r2SCAN+rVV10 predicts that trigonal MgGaIO6 (space group P312) has a volume of 10.8 Å³/atom.
r²SCAN predicts that interstitial H in Ir6Sn4GeB2 (space group Amm2) has a H–host binding energy for a single guest atom of -0.53 eV, a ΔV_rel(H_i) of 8.1 Å³ and a net cell magnetic moment change ΔM for one added H atom of 0.00 μB.
PBEsol (on a learned potential's structures, which DFT didn't relax again where its forces were small, with any size correction from that potential's own relaxations) predicts that hexagonal BaSi4O9 (space group P-6c2) (ion: Cu, by: interstitial, directions: 1) has a Cu interstitial migration energy E_m of 1.33 eV.
GGA-PBE predicts that inverse perovskite Ce3InN (NSP calculation) has a volume of 23.7 Å³/atom.
GGA-PBE predicts that TaZnB4 (space group P6/mmm) has a magnetic moment per atom of 0.00 Bohr magnetons per atom.
r²SCAN gives monoclinic Li9Rh11Ga24 (space group C2/m) a formation energy from the elements of -0.52 eV atom⁻¹.
r²SCAN gives AcNiGe (space group P4/nmm) a volume of 22.9 Å³/atom.
r²SCAN predicts that hexagonal Gd3Sc3OsPd2 (space group P-62m) has a volume of 22.8 Å³/atom.
Our DFT code (PBEsol) gives Si: the Si(001) surface with 3 O and 2 Si added, structure 49f7c4 an energy relative to the starting structure of -2.57 eV.
r2SCAN+rVV10 predicts that tetragonal Ta5Si3 has a formation energy from the elements of -0.68 eV atom⁻¹. Measurements on it find a formation enthalpy of -76 kcal/mol, or -0.412 eV/atom (298 K).
r2SCAN+rVV10 predicts that monoclinic SrAuN (space group C2/m) has a volume of 21.4 Å³/atom.
r²SCAN predicts that the (0001) surface plane of trigonal Ni3As2S2 (space group P-3m1) (NSP calculation) has a workfunction of 5.85 eV.
VASP (PBEsol with hybrid band edges) gives GaAs–GaP alloy (20% GaP) doped with Be to 10^17.25 cm⁻³, grown at 800 °C, anion share 0.5 and a hydrogen partial pressure of 10^−1 bar, with a post-growth anneal at 550 °C an acceptor ionisation energy of 0.0240 eV and a thermodynamic supersaturation of -1.09 eV.
r²SCAN predicts that RbBa2PdH5 (space group I4/mcm) has a mass density of 4.57 g/cm^3, a decomposition energy ΔE_d (compound minus competing phases) of 48 meV atom⁻¹ and a cohesive energy (E_coh) of 2.79 eV atom⁻¹.
r2SCAN+rVV10 predicts that cubic Y2OsHg (space group Fm-3m) has a magnetic moment per atom of 0.00 Bohr magnetons per atom.
VASP (PBEsol, Makov-Payne) predicts that vacancy on a fourfold site neighboring Ti in HfO2 for Δμ(O) = −1.8 eV has a thermal trap depth of the first electron of 1.70 eV, an optical trap energy of the first electron of 2.70 eV and a U parameter of the defect centre of 0.286 eV.